First-principles data

tetragonal Zn4RhZr5(110) in P4/mmm, 7.0 Å thick film; r²SCAN; surface energy per unit area 1.77 J/m²
monoclinic Sn2PdLa8(001) in C2/m, 6.4 Å thick film; PET-OMat-S (machine-learned potential); surface energy per unit area 0.71 J/m²
monoclinic ordered Cd0.5Zn0.5S(010) in Cm, 9.8 Å thick film; r²SCAN; surface energy per unit area 0.48 J/m²
tetragonal Ni4CaSb2(101) in I4/mcm, 13.5 Å thick film; r²SCAN+rVV10; surface energy per unit area 1.47 J/m²
tetragonal MnScGe(001) in P4/nmm, 13.4 Å thick film; PBEsol; surface energy per unit area 1.03 J/m²
tetragonal CsF2(001) in I4/mmm, 10.7 Å thick film; SevenNet-l3i5 (machine-learned potential); surface energy per unit area 0.18 J/m²
monoclinic Mn2Ca2P2N(010) in C2/m, 5.5 Å thick film; MACE-MPA-0 (machine-learned potential); surface energy per unit area 1.31 J/m²
rhombohedral Mo3N2(10-11) in R-3c, 4.2 Å thick film; HSE03 (remark: doubtful: it includes the strain energy of another functional's geometry); surface energy per unit area 2.08 J/m²
orthorhombic PtRu6Ta5(010) in Immm, 10.2 Å thick film; MACE-MPA-0 (machine-learned potential); surface energy per unit area 2.30 J/m²
rhombohedral CaSrNF(11-20) in R3m, 9.0 Å thick film; r²SCAN; surface energy per unit area 1.13 J/m²
monoclinic La3PSe2(010) in C2/m, 6.4 Å thick film; HSE06 (remark: doubtful: it includes the strain energy of another functional's geometry); surface energy per unit area 1.21 J/m²
hexagonal Pt2SrGe(10-10) in P6_3/mmc, 11.3 Å thick film; MACE-MPA-0 (machine-learned potential) (remark: doubtful: the cell's symmetry or starting geometry may have kept it from a lower structure); surface energy per unit area 1.22 J/m²